DFT results

Calculations on a neutral Mg vacancy (5-fold site) in Mg3BN3 [P4/mmm] (56-atom cell, from the pure elements) with HSE06 (remark: doubtful: it includes the strain energy of another functional's geometry) yield a formation energy E$_f$ of 3.98 eV.
Calculations on Ag4SiGeTe6 [Cm] with LDA (remark: doubtful: it includes the strain energy of another functional's geometry) yield a ΔE$_{mix}$ vs. Cmc21 Ag$_2$SiTe$_3$ and Cmc21 Ag$_2$GeTe$_3$ of -0.121 meV/atom.